DFT results

- a free-standing (010) film of 3 cation layers cut from polar orthorhombic (Pca21) ZrO2, polar axis c, bare: r²SCAN+rVV10 (remark: not checked against measurements; it may have no barrier to the lower form; only metastable) surface energy (mean of both faces) 2.38 J/m², ΔE vs. bulk monoclinic (P21/c) 1360.3 meV per cation, ΔE above the lowest-energy configuration found for the same film 394 meV per cation, unsigned vacuum potential jump ΔV_vac between opposite faces 0.33 eV
- free-standing (001) slab of tetragonal (P42/nmc) Hf0.5Zr0.5O2 with 5 cation layers, indexed on a 3.6 × 3.6 × 5.2 Å cell, Hf and Zr in alternate planes, bare: r²SCAN on r²SCAN+rVV10 geometries (remark: not checked against measurements) surface energy (mean of both faces) 1.42 J/m², ΔE vs. bulk monoclinic (P21/c) 567.9 meV per cation, bulk energy of the parent phase with respect to monoclinic P21/c bulk 113.7 meV per cation, unsigned vacuum potential jump ΔV_vac between opposite faces 0.01 eV
- a free-standing (210) film of 7 cation layers cut from antipolar orthorhombic (Pbca) HfO2, indexed on a 10.0 × 5.2 × 5.0 Å cell, bare: one-shot HSE06 on r²SCAN+rVV10 orbitals and geometries (remark: not checked against measurements) surface energy (mean of both faces) 1.74 J/m², ΔE vs. bulk monoclinic (P21/c) 622.7 meV per cation, bulk energy of the parent phase with respect to monoclinic P21/c bulk 56.9 meV per cation